| Crystal | Space group | Case | Functional | Remark | Result |
|---|---|---|---|---|---|
| BGa₂N₃ | Imm2, No. 44 | at a pressure of 7.5 GPa | revTPSS | - | harmonic mean of the directional hole effective masses 0.475 mₑ |
| BrCa₂CrO₃ | P4/nmm, No. 129 | - | PBEsol+SOC | not the ground state | harmonic mean of the directional hole effective masses 2.444 mₑ; maximum local spin moment 2.661 Bohr magnetons; largest orbital moment magnitude on any atom 0.030 Bohr magnetons |
| ScAl3N4 | R3m | -2.25% biaxial strain in the (11-20) plane | mBJ | doubtful | harmonic mean of the directional hole effective masses 1.159 mₑ |
| La₃O₁₄Ta₂Y₃ | C2, No. 5 | - | DFT (r2SCAN) | - | harmonic mean of the directional hole effective masses 2.103 mₑ |
| C16H2Br2F10N4 | P-1 | at 6 GPa | rVV10 | - | harmonic mean of the directional hole effective masses 2.411 mₑ |
| xenon | Fm3̄m, No. 225 | - | PBEsol+D3 | doubtful | harmonic mean of the directional hole effective masses 1.174 mₑ |
| La2Te2S | R-3m | - | r²SCAN+D3(BJ) | - | harmonic mean of the directional hole effective masses 1.360 mₑ |
| C4H5IN2O | P-1 | -3% biaxial strain in the (010) plane | r²SCAN+D3(BJ) | - | harmonic mean of the directional hole effective masses 3.024 mₑ; strain energy per atom 2.010 meV atom⁻¹; mean in-plane stress σ∥ (positive = tensile) -0.978 GPa |
| AgNaAl2Te4 | I-4 | - | DFT (PBEsol) | - | harmonic mean of the directional hole effective masses 0.361 mₑ |
| CrF₅Mn | C2/c, No. 15 | - | DFT (r2SCAN) | doubtful | harmonic mean of the directional hole effective masses 1.893 mₑ |
| C12H4F4Cl2Se2 | P-1 | - | HSE06+D3 | doubtful | harmonic mean of the directional hole effective masses 1.052 mₑ |
| In3Ga4P6As | R3m | +3% biaxial strain in the (0001) plane | DFT (PBEsol) | - | harmonic mean of the directional hole effective masses 0.351 mₑ; strain energy per atom 18.31 meV atom⁻¹; mean in-plane stress σ∥ (positive = tensile) 4.184 GPa |